Simulation summary

PBEsol+DMFT predicts that gallium substituting for aluminum in Al2Ir3Mn in #123 (1 in every 8 substituted) has a largest lasting moment of a d shell in the paramagnet of 3.780 μB and a largest instantaneous moment of a d shell of 3.911 μB.
PBEsol+DMFT gives rhombohedral NiLaO3 a largest lasting moment of a d shell in the paramagnet of 0.575 μB and a largest instantaneous moment of a d shell of 1.357 μB.
PBEsol+DMFT predicts that Pt2Co in #139 has a largest lasting moment of a d shell in the paramagnet of 1.433 μB, a largest instantaneous moment of a d shell of 1.849 μB and a mass enhancement of the quasiparticles of 2.711.
PBEsol+DMFT predicts that Al2Ti in #65 has a largest lasting moment of a d shell in the paramagnet of 0.132 μB and a largest instantaneous moment of a d shell of 1.650 μB.
PBEsol+DMFT predicts that a (100)-oriented film of NiCaCN (≈9-Å-thick layer, indices in the ordered crystal's lattice basis) has a largest lasting moment of a d shell in the paramagnet of 0.026 μB, a largest instantaneous moment of a d shell of 0.825 μB and a mass enhancement of the quasiparticles of 1.032.
PBEsol+DMFT gives B20 cobalt monosilicide a largest lasting moment of a d shell in the paramagnet of 0.055 μB and a largest instantaneous moment of a d shell of 1.272 μB.
PBEsol+DMFT predicts that NiRhNb in #38 has a largest lasting moment of a d shell in the paramagnet of 0.095 μB and a largest instantaneous moment of a d shell of 1.739 μB.
PBEsol+DMFT predicts that carbon substituting for nitrogen (site 3 of 3) in Mo3Nb2N5 in #187 (1 in every 20 substituted) has a largest lasting moment of a d shell in the paramagnet of 0.127 μB and a largest instantaneous moment of a d shell of 1.693 μB.
PBEsol+DMFT gives a neutral palladium vacancy defect in PdMnP in #129 (24-atom simulation cell) a largest lasting moment of a d shell in the paramagnet of 1.893 μB and a largest instantaneous moment of a d shell of 2.570 μB.
PBEsol+DMFT gives a neutral titanium vacancy defect in Zn2Pd3Ti in #123 (24-atom simulation cell) a largest lasting moment of a d shell in the paramagnet of 0.454 μB and a largest instantaneous moment of a d shell of 1.680 μB.
PBEsol+DMFT predicts that Ag substituting for Pd (site 2 of 2) in Co3Pd4Ni in P-6m2 (25% Ag) has a largest lasting moment of a d shell in the paramagnet of 1.729 μB and a largest instantaneous moment of a d shell of 1.930 μB.
PBEsol+DMFT predicts that Ge substituting for Nb in Cu3Nb2O8 in P-1 (1 in 4) (remark: not the ground state; doubtful: the run may have ended in a false, metastable or unconverged electronic or spin state) has a largest lasting moment of a d shell in the paramagnet of 0.938 μB and a largest instantaneous moment of a d shell of 0.997 μB.
PBEsol+DMFT predicts that tin substituting for vanadium (site 1 of 2) in MoNbV2Te8 in #25 (1 in every 4 substituted) has a largest lasting moment of a d shell in the paramagnet of 1.332 μB and a largest instantaneous moment of a d shell of 2.237 μB.
PBEsol+DMFT gives L21 AlCo2Ta a largest lasting moment of a d shell in the paramagnet of 0.489 μB and a largest instantaneous moment of a d shell of 1.455 μB.
PBEsol+DMFT predicts that Ni5Fe3 in #65 has a largest lasting moment of a d shell in the paramagnet of 2.405 μB and a largest instantaneous moment of a d shell of 2.675 μB.
PBEsol+DMFT predicts that a (110)-oriented film of CoRuY2 (approximately 7 Å thick) has a largest lasting moment of a d shell in the paramagnet of 0.931 μB, a largest instantaneous moment of a d shell of 1.576 μB and a mass enhancement of the quasiparticles of 2.045.
PBEsol+DMFT gives WV2O6 in P42/mnm a largest lasting moment of a d shell in the paramagnet of 1.840 μB and a largest instantaneous moment of a d shell of 2.125 μB.
PBEsol+DMFT predicts that lithium substituting for copper in CuRh2Zr in #225 (1 in every 8 substituted) has a largest lasting moment of a d shell in the paramagnet of 0.049 μB and a largest instantaneous moment of a d shell of 1.178 μB.
PBEsol+DMFT predicts that Ni7Pt2Mn2 in #12 has a largest lasting moment of a d shell in the paramagnet of 3.582 μB and a largest instantaneous moment of a d shell of 3.735 μB.
PBEsol+DMFT gives RhNb in #123 a largest lasting moment of a d shell in the paramagnet of 0.110 μB and a largest instantaneous moment of a d shell of 1.728 μB.
PBEsol+DMFT predicts that NbCaGe in #139 has a largest lasting moment of a d shell in the paramagnet of 0.157 μB, a largest instantaneous moment of a d shell of 1.746 μB and a mass enhancement of the quasiparticles of 1.090.
PBEsol+DMFT gives ruthenium substituting for zinc in zinc tantalate in #136 (1 in every 4 substituted) a largest lasting moment of a d shell in the paramagnet of 0.047 μB and a largest instantaneous moment of a d shell of 0.991 μB.
PBEsol+DMFT gives Ir4FeLa2Ge3 in #115 (remark: not the ground state) a largest lasting moment of a d shell in the paramagnet of 2.333 μB and a largest instantaneous moment of a d shell of 2.634 μB.
PBEsol+DMFT predicts that Cu2C3S3 in P-1 has a largest lasting moment of a d shell in the paramagnet of 0.033 μB and a largest instantaneous moment of a d shell of 0.466 μB.
PBEsol+DMFT gives AlCo2Ge in #225 a largest lasting moment of a d shell in the paramagnet of 0.337 μB and a largest instantaneous moment of a d shell of 1.341 μB.
PBEsol+DMFT gives vanadium substituting for aluminum in L10 manganese aluminum (1 in every 16 substituted) a largest lasting moment of a d shell in the paramagnet of 2.477 μB and a largest instantaneous moment of a d shell of 2.909 μB.
PBEsol+DMFT predicts that BiAgPd6 in #123 has a largest lasting moment of a d shell in the paramagnet of 0.024 μB, a largest instantaneous moment of a d shell of 0.634 μB and a mass enhancement of the quasiparticles of 1.050.
PBEsol+DMFT gives Mn2Pd4InBi in C2/m a largest lasting moment of a d shell in the paramagnet of 3.981 μB and a largest instantaneous moment of a d shell of 4.056 μB.
PBEsol+DMFT predicts that the (100) surface of Ta2VO6 in P42/mnm (4.8 Å film) (remark: not the ground state) has a largest lasting moment of a d shell in the paramagnet of 2.868 μB and a largest instantaneous moment of a d shell of 2.965 μB.
PBEsol+DMFT gives NbV3S8 in Imm2 a largest lasting moment of a d shell in the paramagnet of 0.636 μB, a largest instantaneous moment of a d shell of 1.861 μB and a mass enhancement of the quasiparticles of 1.484.
PBEsol+DMFT predicts that the (101) face of Al4GaFe5 in #123 (film thickness 8.4 Å) has a largest lasting moment of a d shell in the paramagnet of 2.450 μB and a largest instantaneous moment of a d shell of 2.665 μB.
PBEsol+DMFT predicts that MnSr2AsO6 in #87 has a largest lasting moment of a d shell in the paramagnet of 3.768 μB and a largest instantaneous moment of a d shell of 3.883 μB.